DFT results

CsScF4 [Pmmn]
functional: DFT (r2SCAN)
weighted surface energy of the Wulff shape: 0.42 J m⁻²
fractional area of the dominant set of symmetry-equivalent faces on the Wulff polyhedron: 27 %
flatness of the Wulff construction: 1.37
elongation of the crystal's equilibrium form: 1
equilibrium morphology sphericity: 0.92
formation energy of a 5 nm nanoparticle: -3.839 eV/atom

trigonal Ti20KO8N16 [P-3m1, No. 164]
functional: DFT (r2SCAN)
weighted surface energy of the Wulff shape: 0.53 J m⁻²
fractional area of the dominant set of symmetry-equivalent faces on the Wulff polyhedron: 69 %
flatness of the Wulff construction: 5.02
elongation of the crystal's equilibrium form: 1
equilibrium morphology sphericity: 0.60
formation energy of a 5 nm nanoparticle: -2.200 eV/atom

K<sub>2</sub>C<sub>3</sub>O<sub>3</sub>N<sub>3</sub>H [Cmcm]
functional: DFT (r2SCAN)
weighted surface energy of the Wulff shape: 0.25 J m⁻²
fractional area of the dominant set of symmetry-equivalent faces on the Wulff polyhedron: 52 %
flatness of the Wulff construction: 1.88
elongation of the crystal's equilibrium form: 1.03
equilibrium morphology sphericity: 0.83
formation energy of a 5 nm nanoparticle: -0.996 eV/atom

RbZr<sub>10</sub>O<sub>4</sub>N<sub>8</sub> [P2/m]
functional: DFT (r2SCAN)
weighted surface energy of the Wulff shape: 0.54 J m⁻²
fractional area of the dominant set of symmetry-equivalent faces on the Wulff polyhedron: 78 %
flatness of the Wulff construction: 6.64
elongation of the crystal's equilibrium form: 1.03
equilibrium morphology sphericity: 0.53
formation energy of a 5 nm nanoparticle: -2.194 eV/atom